First-principles data

With RPBE on r2SCAN geometries, we obtain for solute Fe atoms in hexagonal TaN (tantalum nitride) [P-62m, No. 189] (rich limits set by the pure elements or spontaneous vacancies, ignoring other compounds) (remark: the same calculation in r2SCAN missed its lab check; may not be converged with the cell's size; this route is in doubt) an equilibrium activation energy for diffusion by the Ta vacancy mechanism, relative to its most stable site (Ta-rich limit) of 5.80 eV and a Q (V_Ta mechanism, equilibrium, N-rich, from the most stable site) of 3.84 eV.